First-principles data

| Formula | Symmetry | Theory | Remark | Result |
|---|---|---|---|---|
| Al1 Na3 O8 V2 | P-3m1, no. 164 | HSE06 hybrid DFT | - | calculated direct band gap 4.84 eV; calculated E_g (with SOC) 4.83 eV |
| Al1 P1 Te4 | P-42c, no. 112 | HSE06 hybrid DFT | - | calculated direct band gap 1.04 eV; calculated E_g (with SOC) 0.99 eV; calculated spin-orbit-corrected direct band-gap energy 0.99 eV |
| Br8 Cs1 H2 Tc1 | P-1, no. 2 | HSE06 hybrid DFT | - | calculated direct band gap 0.99 eV |
| C12H12N2O5 | P-1, no. 2 | r2SCAN+rVV10 | - | calculated direct band gap 2.43 eV |
| C15H9NO2 | P-1 | HSE06 hybrid DFT | - | calculated direct band gap 1.63 eV; calculated E_g (with SOC) 1.63 eV |
| Fe2 Na3 O6 Pd1 | C2/m, no. 12 | HSE06 hybrid DFT | - | calculated direct band gap 2.71 eV |
| Dy1 P1 S4 | I41/acd, no. 142 | HSE06 hybrid DFT | 4f levels left out | calculated direct band gap 3.24 eV |
| Mn1 Na2 Se6 Zr2 | C2/m, no. 12 | HSE06 hybrid DFT | - | calculated direct band gap 1.64 eV |
| Ce1 Li8 S6 | R-3, no. 148 | r2SCAN meta-GGA | - | calculated direct band gap 1.52 eV |
| C6H8N2O2 | P21/c | HSE06 hybrid DFT | - | calculated direct band gap 3.20 eV; calculated E_g (with SOC) 3.08 eV |
| InVTe2O8 | P21/c | HSE06 hybrid DFT | - | calculated direct band gap 4.10 eV; calculated E_g (with SOC) 4.08 eV; calculated spin-orbit-corrected direct band-gap energy 4.09 eV |
| C12H13NO2 | P21, no. 4 | HSE06 hybrid DFT | - | calculated direct band gap 5.31 eV; calculated E_g (with SOC) 5.31 eV |
| K2HgZnF6 | Fm-3m | HSE06 hybrid DFT | - | calculated direct band gap 3.72 eV; calculated E_g (with SOC) 3.65 eV; calculated spin-orbit-corrected direct band-gap energy 3.65 eV |
| Cs1 Li1 Po2 Zn1 | I-4m2, no. 119 | r2SCAN+rVV10 | - | calculated direct band gap 1.24 eV; calculated E_g (with SOC) 0.53 eV |
| C18H10S2 | P21/c, no. 14 | HSE06 hybrid DFT | - | calculated direct band gap 3.05 eV; calculated E_g (with SOC) 2.96 eV |
| CrPaF6 | I4/mmm | HSE06 hybrid DFT | - | calculated direct band gap 3.39 eV |
| CsPu2F7 | Cmmm | HSE06 hybrid DFT | - | calculated direct band gap 3.89 eV |
| Rb3CrF6 | Fm-3m | HSE06 hybrid DFT | - | calculated direct band gap 6.04 eV |
| LiHgPuO5 | C2/c | HSE06 hybrid DFT | - | calculated direct band gap 2.54 eV |
| Co1 Mg1 O24 P6 Sn2 V3 | P1, no. 1 | HSE06 hybrid DFT | - | calculated direct band gap 1.74 eV; calculated E_g (with SOC) 1.74 eV |
| Cr1 K2 Np2 S6 | C2/m, no. 12 | HSE06 hybrid DFT | - | calculated direct band gap 1.46 eV |
| Mg2 O6 Sb1 V1 | R3, no. 146 | HSE06 hybrid DFT | - | calculated direct band gap 3.25 eV; calculated E_g (with SOC) 3.21 eV |
| Cs2CuPuBr6 | C2/m | HSE06 hybrid DFT | - | calculated direct band gap 3.10 eV |
| C24H18Cl2N2PdS2 | P-1, no. 2 | HSE06 hybrid DFT | - | calculated direct band gap 2.01 eV; calculated E_g (with SOC) 1.98 eV |
| K1 Nd1 Se4 Si1 | P21, no. 4 | r2SCAN+rVV10 | 4f levels left out | calculated direct band gap 2.53 eV |
| C10H7F3O3 | P-1, no. 2 | HSE06 hybrid DFT | - | calculated direct band gap 3.77 eV; calculated E_g (with SOC) 3.77 eV |
| Ba2 O1 P2 Zn2 | C2/m, no. 12 | HSE06 hybrid DFT | - | calculated direct band gap 1.71 eV; calculated E_g (with SOC) 1.61 eV |
| C12H8FN3 | P-1, no. 2 | HSE06 hybrid DFT | - | calculated direct band gap 3.26 eV; calculated E_g (with SOC) 3.24 eV |
| Co1 F6 Li1 Sr1 | P21/c, no. 14 | HSE06 hybrid DFT | - | calculated direct band gap 4.32 eV |
| KNaHfO3 | C2/c | HSE06 hybrid DFT | - | calculated direct band gap 5.23 eV; calculated E_g (with SOC) 5.22 eV; calculated spin-orbit-corrected direct band-gap energy 5.22 eV |
| Np3 Pa1 Rb3 S8 | R-3m, no. 166 | HSE06 hybrid DFT | - | calculated direct band gap 1.41 eV |
| Ca2InGaSe5 | Cmc21 | HSE06 hybrid DFT | - | calculated direct band gap 2.13 eV; calculated E_g (with SOC) 1.95 eV |